DFT results

β-Ga2O3 (space group C2/m), vacancy of Ga, charge 0, spin 1/2, on the Ga site with 4 O at a mean 1.84 Å, about C1 symmetry, nucleus: Ga with 4 O at 1.83 to 1.85 Å, 3.98 Å from the atom with the most spin by DD-PBE0 on HSE06 geometries (remark: this charge is never the stable one; the isotropic part lacks core polarization) → isotropic ⁶⁹Ga hyperfine coupling a 3.33 MHz, axial ⁶⁹Ga hyperfine coupling b (A∥ = a + 2b) 0.92 MHz
wurtzite GaN, Sb_N, charge +2, spin 1, about C1 symmetry, nucleus: Ga with 3 N at 1.91 Å and 1 Sb at 2.55 Å, 2.55 Å from the atom with the most spin by DD-PBE0 on HSE06 geometries (remark: the ground state is unsure; the isotropic part lacks core polarization) → isotropic ⁶⁹Ga hyperfine coupling a -81.2 MHz, axial ⁶⁹Ga hyperfine coupling b (A∥ = a + 2b) 12.9 MHz
InGaZnO4 (space group P2/m), nearest-neighbor V_O–V_In pair, Ga and Zn ordered in rows, charge 0, spin 1/2, on the In site with 6 O at a mean 2.19 Å and the O site with 3 In and 1 Zn at a mean 2.12 Å, about Cs symmetry, nucleus: Ga with 5 O at 1.87 to 2.17 Å, 4.81 Å from the atom with the most spin, mean of 2 alike by DD-PBE0 on HSE06 geometries (remark: the isotropic part lacks core polarization) → isotropic ⁶⁹Ga hyperfine coupling a -2.99 MHz, axial ⁶⁹Ga hyperfine coupling b (A∥ = a + 2b) 0.21 MHz
ZB GaAs, N_i, charge 0, spin 1/2, about C2v symmetry, nucleus: Ga with 4 As at 2.43 to 2.45 Å, 5.8 Å from the atom with the most spin, mean of 4 alike by hybrid DFT (HSE06) (remark: the isotropic part lacks core polarization) → isotropic ⁶⁹Ga hyperfine coupling a 21.4 MHz, axial ⁶⁹Ga hyperfine coupling b (A∥ = a + 2b) 2.53 MHz